First-principles data

When the gas-phase reaction SbMe2(NEtMe) → SbMe2 + NEtMe is calculated with r2SCAN-D4//PBE0-D3(BJ) (remark: not checked against measurements), the ΔH_diss(298 K) of the bond is 194.2 kJ/mol.
We ran ωB97M-V//PBE0-D3(BJ) on the gas-phase reaction AsMe2(SiMe3) → AsMe2 + SiMe3 and found that its ΔH_diss(298 K) of the bond is 277.7 kJ/mol, its ΔG (298 K, 1 bar) is 225 kJ/mol, its ΔG (500 K, 1 bar) is 189 kJ/mol and its ΔG (700 K, 1 bar) is 153 kJ/mol.